Y6PtCl10 (P-1)
functional: the study of doping limits (r²SCAN+rVV10, against HSE06's band edges)
E_F − E_V at the p-type doping limit: -0.73 eV

magnesium telluride (Pm-3n)
functional: the study of doping limits (r²SCAN, against HSE06's band edges)
E_F − E_V at the p-type doping limit: -0.14 eV
n-type dopability limit below the conduction-band minimum (CBM): -0.03 eV
larger of the n-type and p-type doping limits: -0.03 eV

Zn3GaAl5Se10S2 (C2)
functional: the study of doping limits (r²SCAN+rVV10, against HSE06's band edges)
E_F − E_V at the p-type doping limit: 1.29 eV
n-type dopability limit below the conduction-band minimum (CBM): 1.13 eV
lesser of the p-type doping limit above E_V and the n-type doping limit below E_C: 1.13 eV

Cd5Sn3Ge2N10 (Pna21)
functional: the study of doping limits (r²SCAN, against HSE06's band edges)
E_F − E_V at the p-type doping limit: 1.50 eV

aluminum antimonate (I41md)
functional: the study of doping limits (r²SCAN, against HSE06's band edges)
E_F − E_V at the p-type doping limit: 1.31 eV
n-type dopability limit below the conduction-band minimum (CBM): -0.01 eV

HgSc2HfS6 (C2/m)
functional: the study of doping limits (r²SCAN, against HSE06's band edges)
E_F − E_V at the p-type doping limit: 0.92 eV
n-type dopability limit below the conduction-band minimum (CBM): 0.87 eV
lesser of the p-type doping limit above E_V and the n-type doping limit below E_C: 0.87 eV

GeNb2Te4 (P-1)
functional: the study of doping limits (r²SCAN+rVV10, against HSE06's band edges)
E_F − E_V at the p-type doping limit: -1.13 eV
n-type dopability limit below the conduction-band minimum (CBM): -0.68 eV

La4PoTe5 (Pmc21)
functional: the study of doping limits (r²SCAN+rVV10, against HSE06's band edges)
E_F − E_V at the p-type doping limit: -0.13 eV
n-type dopability limit below the conduction-band minimum (CBM): -1.38 eV

InGe3O3N3 (P-31m)
functional: the study of doping limits (r²SCAN+rVV10, against HSE06's band edges)
E_F − E_V at the p-type doping limit: 2.67 eV
n-type dopability limit below the conduction-band minimum (CBM): -0.65 eV

Na7TlCl8 (P4/mmm)
functional: the study of doping limits (r²SCAN+rVV10, against HSE06's band edges)
E_F − E_V at the p-type doping limit: -1.22 eV
n-type dopability limit below the conduction-band minimum (CBM): 2.66 eV

TiSi2O6 (Ibam)
functional: the study of doping limits (r²SCAN, against HSE06's band edges)
E_F − E_V at the p-type doping limit: 0.93 eV
n-type dopability limit below the conduction-band minimum (CBM): -0.48 eV

gamma-indium monoselenide (R3m)
functional: the study of doping limits (r²SCAN+rVV10, against HSE06's band edges)
E_F − E_V at the p-type doping limit: -0.37 eV

CuAuGa2O4 (P-6m2)
functional: the study of doping limits (r²SCAN, against HSE06's band edges)
E_F − E_V at the p-type doping limit: -0.73 eV
n-type dopability limit below the conduction-band minimum (CBM): 0.70 eV

Ge2TeSe (R3m)
functional: the study of doping limits (r²SCAN+rVV10, against HSE06's band edges)
E_F − E_V at the p-type doping limit: -0.95 eV
n-type dopability limit below the conduction-band minimum (CBM): 0.22 eV

luzonite-type In3GaAs4 (P-43m)
functional: the study of doping limits (r²SCAN, against HSE06's band edges)
E_F − E_V at the p-type doping limit: -0.55 eV
n-type dopability limit below the conduction-band minimum (CBM): -1.07 eV

K2PdS (Cmcm)
functional: the study of doping limits (r²SCAN, against HSE06's band edges)
E_F − E_V at the p-type doping limit: -2.31 eV
n-type dopability limit below the conduction-band minimum (CBM): 0.62 eV

Hf3Pt3Sb4 (I-43d)
functional: the study of doping limits (r²SCAN, against HSE06's band edges)
E_F − E_V at the p-type doping limit: -0.22 eV
n-type dopability limit below the conduction-band minimum (CBM): 0.09 eV

anatase-type tin dioxide
functional: the study of doping limits (r²SCAN, against HSE06's band edges)
E_F − E_V at the p-type doping limit: 1.21 eV
n-type dopability limit below the conduction-band minimum (CBM): -2.14 eV

tellurium trioxide (Fd-3m)
functional: the study of doping limits (r²SCAN, against HSE06's band edges)
E_F − E_V at the p-type doping limit: 0.99 eV
n-type dopability limit below the conduction-band minimum (CBM): -2.99 eV

silicon monosulfide (Cmcm)
functional: the study of doping limits (r²SCAN+rVV10, against HSE06's band edges)
E_F − E_V at the p-type doping limit: -1.49 eV

Li2CdAl4Te8 (C2)
functional: the study of doping limits (r²SCAN+rVV10, against HSE06's band edges)
E_F − E_V at the p-type doping limit: 0.78 eV
n-type dopability limit below the conduction-band minimum (CBM): 0.85 eV
lesser of the p-type doping limit above E_V and the n-type doping limit below E_C: 0.78 eV

YCdScTe4 (Imma)
functional: the study of doping limits (r²SCAN+rVV10, against HSE06's band edges)
E_F − E_V at the p-type doping limit: -0.17 eV
n-type dopability limit below the conduction-band minimum (CBM): -0.72 eV

monoclinic Pr2SiO4Te
functional: the study of doping limits (r²SCAN, against HSE06's band edges)
E_F − E_V at the p-type doping limit: -0.43 eV

Ba2O(O2) (P4/nmm)
functional: the study of doping limits (r²SCAN, against HSE06's band edges)
E_F − E_V at the p-type doping limit: -0.13 eV
n-type dopability limit below the conduction-band minimum (CBM): 1.50 eV